First-principles data

Y2ZnMn4Te4O24 (P-1) / r2SCAN+U / magnetic moment: 0.00 μB/atom
LaGaSi (I4₁md) / r2SCAN+rVV10 / magnetic moment: 0.00 μB/atom
CsCuZrTe₃ (Cmcm) / r2SCAN+rVV10 / magnetic moment: 0.00 μB/atom
Sr₃SnS₄ (Pmmm) / r2SCAN+rVV10 / magnetic moment: 0.00 μB/atom
ZnH₂ (I4̄2d) / r2SCAN meta-GGA / magnetic moment: 0.00 μB/atom
Zr₃Ti₃ZnSb (R3) / r2SCAN+rVV10 (remark: the magnetic order is undecided) / magnetic moment: 0.10 μB/atom
ordered In₀.₅Al₀.₅N (Pna2₁) / HSE06 hybrid DFT / magnetic moment: 0.00 μB/atom
LuBiO₄ (Cmmm) / r2SCAN+rVV10 / magnetic moment: 0.00 μB/atom